Calculated properties

cubic TaC (-1.6% biaxial strain in the (110) plane) was studied in rev-vdW-DF2 (remark: doubtful), where its strain energy E_s equals 11.79 meV/atom.

Within GGA-PBEsol, Ba4RhAsBrCl (P2/m) (-1% uniaxial strain along [010]) is found to have a strain energy E_s of 0.419 meV/atom and a uniaxial stress (+ tensile, − compressive) of -0.391 GPa.

Within AM05, tetragonal ZrMgN2 (I41/amd, no. 141) (-2% biaxial strain in the (001) plane) is found to have a strain energy E_s of 13.74 meV/atom and an average in-plane normal stress (+ tensile, − compressive) of -9.934 GPa.

Within r²SCAN, monoclinic Ag4SrBa3Se6 (Cm, no. 8) (-1.5% biaxial strain in the (100) plane) is found to have a strain energy E_s of 3.357 meV/atom and an average in-plane normal stress (+ tensile, − compressive) of -1.318 GPa.

Within BEEF-vdW, ZrPtSn (F-43m) (+1.5% uniaxial strain along [001]) is found to have a strain energy E_s of 1.997 meV/atom and a uniaxial stress (+ tensile, − compressive) of 1.921 GPa.

BiSBr (P21/m) (+0.8% biaxial strain in the (100) plane) was studied in rVV10, where its strain energy E_s equals 0.466 meV/atom and its average in-plane normal stress (+ tensile, − compressive) equals 0.297 GPa.

Within PET-OMat-S (machine-learned potential), monoclinic AgCNS (+4.5% shear strain between [010] and [100]) is found to have a strain energy E_s of 0.591 meV/atom and a σ_shear of 0.199 GPa.

rhombohedral KCsBrI (R3m, no. 160) (-1% uniaxial strain along [0001]) was studied in PBEsol+D3, where its strain energy E_s equals 0.143 meV/atom and its uniaxial stress (+ tensile, − compressive) equals -0.106 GPa.

rhombohedral TlBiF6 (R-3, no. 148) (+1.2% biaxial strain in the (10-10) plane) was studied in r²SCAN, where its strain energy E_s equals 0.529 meV/atom and its average in-plane normal stress (+ tensile, − compressive) equals 0.411 GPa.

rhombohedral ZnGaInO4 (R3m, no. 160) (-0.75% uniaxial strain along [1-100]) was studied in GGA-PBEsol, where its strain energy E_s equals 0.321 meV/atom and its uniaxial stress (+ tensile, − compressive) equals -1.165 GPa.

LiO (P42/mnm) (-0.8% uniaxial strain along [100]) was studied in BLYP, where its strain energy E_s equals 0.056 meV/atom and its uniaxial stress (+ tensile, − compressive) equals -0.112 GPa.

triclinic CdMgGe2P3As (P1, no. 1) (+4.5% uniaxial strain along [010], other dimensions held) was studied in GGA-PBEsol, where its strain energy E_s equals 14.21 meV/atom and its uniaxial stress (+ tensile, − compressive) equals 4.376 GPa.